Simulation summary

C9H13ClCuN2O3 [P21]
functional: r2SCAN+rVV10 shifted to the HSE06 gap
energy at which direct absorption first reaches 1 per micrometre: 4.56 eV
computed optical absorption onset relative to Eg: 0.70 eV
energy at which direct absorption first reaches 10 per micrometre: 5.04 eV
absorption coefficient at 589 nm from direct transitions: 0.00 per μm
photovoltaic efficiency limit of a 0.5 μm film from direct optical transitions: 0.0 %

La6Ag2Zn [P-3m1]
functional: r2SCAN
mean Bader effective charge QB of La: 0.68 e
mean Bader effective charge QB of Ag: -1.53 e
mean Bader effective charge QB of Zn: -1.05 e

SrTaO2N [Pmn21]
functional: r2SCAN
number of electrons in occupied 5d states per Ta atom: 2.5
occupied Ta 5d band centre relative to the VBM: -4.35 eV
number of electrons in occupied 2p states per O atom: 5.1
occupied O 2p band centre relative to the VBM: -3.74 eV
number of electrons in occupied 2p states per N atom: 4.3
occupied N 2p band centre relative to the VBM: -2.42 eV

Pt2ZrO6 [P-31m]
functional: r2SCAN
average volume per atom: 12 Å^3/atom

Mg11Ir4In9 [Cmmm]
functional: r2SCAN
orbital-resolved DOS at EF for Ir 5d (eV⁻¹ per Ir atom): 0.42
orbital-resolved DOS at EF for In 5s (eV⁻¹ per In atom): 0.083
orbital-resolved DOS at EF for In 5p (eV⁻¹ per In atom): 0.42

C11H11BrN2O2 [P21]
functional: r2SCAN+rVV10
mean Bader basin volume V_Bader of C: 9.3 Å3
mean Bader basin volume V_Bader of H: 6.0 Å3
mean Bader basin volume V_Bader of O: 18.5 Å3
mean Bader basin volume V_Bader of N: 13.9 Å3
mean Bader basin volume V_Bader of Br: 37.9 Å3

Y4PdGa [C2/c]
functional: r2SCAN
ρ × λ (worst axis): 42.1 ×10⁻¹⁶ Ω m²
spin polarization of the current: -12 %

KMoSbO5 [P21/c]
functional: r2SCAN
band-gap shift per unit pressure: -71.3 meV/GPa
computed bandgap volume deformation potential αV: 1.87 eV
computed hydrostatic deformation potential of the lowest direct gap (dE/d ln V): 2.27 eV
inverse volume compressibility: 26.2 GPa

Li4FeAsO6 [C2]
functional: r2SCAN+U shifted to the HSE06 gap
long-wavelength limit of the optical refractive index n∞: 1.88
optical permittivity ε_opt: 3.54
refractive index n (λ = 589 nm): 1.92
birefringence in the long-wavelength limit: 0.080
birefringence at 589 nm: 0.092
reciprocal dispersive power: 30

AcPdIrO6 [P-31c]
functional: HSE06
computed E_gap: 1.6 eV

SrMg5In2 [Immm]
functional: r2SCAN
orbital-resolved DOS at EF for Sr 4d (eV⁻¹ per Sr atom): 0.49
orbital-resolved DOS at EF for In 5s (eV⁻¹ per In atom): 0.031
orbital-resolved DOS at EF for In 5p (eV⁻¹ per In atom): 0.61

PbH3SBr3 [Cm]
functional: r2SCAN + SOC
valence-band spin splitting Δv: 45 meV
conduction band spin-splitting energy: 42 meV
conduction-band spin-splitting coefficient α: 0.36 eV Å

Zr2Ti4In3 [C2/m]
functional: r2SCAN
magnetic moment: 0.0 μ_B/atom

K2BaCu(NO2)6 [Fmmm]
functional: r2SCAN shifted to the HSE06 gap
computed optical absorption onset relative to Eg: 0.07 eV
energy at which direct absorption first reaches 10 per micrometre: 4.36 eV
absorption coefficient at 589 nm from direct transitions: 0.00 per μm
photovoltaic efficiency limit of a 0.5 μm film from direct optical transitions: 4.1 %

Ba3Au [Pnma]
functional: r2SCAN
remark: elastically unstable
elastic stiffness C11: 33.2 GPa
elastic stiffness C12: 7.1 GPa
elastic stiffness C13: 9.1 GPa
elastic stiffness C22: 16.0 GPa
elastic stiffness C23: 8.0 GPa
elastic stiffness C33: 22.5 GPa

Nb2PdPt [Cmmm]
functional: r2SCAN
elastic stiffness C11: 402 GPa
elastic stiffness C12: 164 GPa
elastic stiffness C13: 99.9 GPa
elastic stiffness C22: 379 GPa
elastic stiffness C23: 161 GPa
elastic stiffness C33: 415 GPa

PdCr2O6 [Pnnm]
functional: r2SCAN+U
bulk elastic modulus: 169 GPa

La2PdO5 [I4/m]
functional: r2SCAN
ρ × λ (worst axis): 116 ×10⁻¹⁶ Ω m²
spin polarization of the current: -100 %

Sr2(CN2)Br2 [C2/m]
functional: r2SCAN + SOC
valence-band spin splitting Δv: 0.00 meV
VB spin-splitting coefficient α: 0.00 eV Å
conduction band spin-splitting energy: 0.00 meV
conduction-band spin-splitting coefficient α: 0.00 eV Å

TlFeI3 [Pnma]
functional: r2SCAN+U+rVV10 shifted to the HSE06 gap
energy at which direct absorption first reaches 1 per micrometre: 3.28 eV
computed optical absorption onset relative to Eg: 0.48 eV
energy at which direct absorption first reaches 10 per micrometre: 3.63 eV
absorption coefficient at 589 nm from direct transitions: 0.00 per μm
photovoltaic efficiency limit of a 0.5 μm film from direct optical transitions: 2.1 %

FeBr2·4H2O [P21/c]
functional: r2SCAN+U+rVV10 shifted to the HSE06 gap
energy at which direct absorption first reaches 1 per micrometre: 5.62 eV
computed optical absorption onset relative to Eg: 1.47 eV
energy at which direct absorption first reaches 10 per micrometre: 5.91 eV
absorption coefficient at 589 nm from direct transitions: 0.00 per μm
photovoltaic efficiency limit of a 0.5 μm film from direct optical transitions: 0.0 %

Ca3BiN [P63/mmc]
functional: r2SCAN+rVV10
effective hole mass parallel to the ab plane: 0.48 mₑ
hole effective mass along [001]: 0.10 mₑ

Fe3Ir [Immm]
functional: r2SCAN
Fermi-level density of states g(EF) in the presence of SOC: 0.39 per eV per atom
cohesive energy including spin-orbit coupling: 5.21 eV atom⁻¹

Ba2GdO4 [I4/mmm]
functional: r2SCAN
remark: metallic, and in good metals electrons carry most of the heat
Pugh's ratio B/G: 2.08
compressional wave velocity: 4.78 km s⁻¹
shear sound velocity: 2.59 km s⁻¹
average sound velocity: 2.89 km s⁻¹
ΘD: 325 K
κph,min: 0.79 W m-1 K-1